Simulation summary

According to HSE06 on r2SCAN geometries, an O vacancy (charge +1; the missing O was bonded to 2 In and 1 Ga; nearest metals Ga at 1.7 Å, In at 2.3 Å, In at 2.3 Å, Ga at 3.3 Å and Zn at 3.3 Å) in amorphous InGaZnO4 of low density (4.75 g/cm³) (remark: not checked against measurements; a learned potential made the glass; this form is never the stable one in HSE06) has a standard deviation σ of the entire In, Ga and H hyperfine pattern in ESR of 97.7 mT, a root-mean-square width of the entire electron spin resonance spectrum arising from indium, gallium and hydrogen hyperfine interactions (neglecting the nucleus that broadens it most) of 54.0 mT and a normalized participation ratio of the spin density (~170-atom cell) of 0.039.